DFT results

| Formula | Symmetry | Functional | Result |
|---|---|---|---|
| BaBiO2Cl | #63 | DFT-r2SCAN | electronic permittivity by r2SCAN 3.94 |
| HgNbO3 | #12 | DFT-HSE06 | net moment 0.0 μB/atom |
| Pt5SnP | #123 | DFT-PBEsol | coherence length without defects 1518 nm; product of λ and the phonons' mean square energy 81 meV²; London penetration depth without defects 59 nm; logarithmic mean energy of the phonons that couple 7.9 meV |
| Na2PtCl4 | #83 | DFT-r2SCAN | density 3.70 g/cm³ |
| ZnThN2 | #36 | r2SCAN+rVV10 | lowest optical vibration 71 cm⁻¹; highest vibration at Γ, with the longitudinal shift 687 cm⁻¹; total width of the hyperbolic ranges 265 cm⁻¹ |
| CaGeTe2 | #6 | Boltzmann transport at a constant relaxation time (r2SCAN's bands fitted to HSE06's, with spin-orbit coupling) | peak power factor with electrons at 600 K for 10 fs 30.5 μW/(cm K²); peak power factor with electrons at 600 K for 10 fs along the best axis 45.3 μW/(cm K²); peak power factor with holes at 600 K for 10 fs 23.2 μW/(cm K²); peak power factor with holes at 600 K for 10 fs along the best axis 46.4 μW/(cm K²); conductivity mass with 10²⁰ electrons per cm³ at 600 K 0.33 mₑ; Seebeck coefficient with 10²⁰ electrons per cm³ at 600 K from the bands alone -162 μV/K |
| LiBiOI2 | #129 | DFT-r2SCAN | density-of-states mass of the electrons 0.53 mₑ; electron mass in the lightest direction 0.21 mₑ; electron mass in the heaviest direction 13.21 mₑ; electrons' distance to the next band at their edge 0.95 eV; density-of-states mass of the holes 4.19 mₑ; hole mass in the lightest direction 0.51 mₑ |
| Rb2Pd3Se4 | #69 | r2SCAN+rVV10 | energy of formation -0.8 eV/atom |
| RuP8 | #12 | DFT-HSE06 | theoretical least direct gap 0.69 eV |
| Ca2Pt3Ga | R-3m | DFT-r2SCAN | density 11.01 g/cm³; energy above competing phases -21 meV/atom; cohesive energy 5.05 eV/atom; states at Fermi level 0.377 per eV per atom |
| CaSnSe2 | #166 | DFT-r2SCAN | net moment 0.0 μB/atom |
| NaScRhH6 | #216 | DFT-r2SCAN | net moment 0.0 μB/atom |
| Rb3LuGe3O9 | #63 | DFT-r2SCAN | density 4.48 g/cm³; cohesive energy 4.93 eV/atom |
| KTi2CO2 | P-3m1 | DFT-r2SCAN | phonon-limited resistivity at 300 K along the best direction 23.18 μΩ cm; ratio of the highest to the lowest resistivity by direction 87.62; phonon-limited resistivity at 77 K by Ziman's formula in r2SCAN 1.87 μΩ cm; rise of the phonon-limited resistivity with temperature at 300 K in r2SCAN 0.464 % per K; Drude lifetime of the electrons at 300 K in r2SCAN 10.1 fs; plasma energy in r2SCAN 3.74 eV |
| BaPtSn3 | Pm-3m | DFT-r2SCAN | net moment 0.0 μB/atom |
| BaZnH | P4/nmm | r2SCAN+rVV10 | energy of formation -0.2 eV/atom |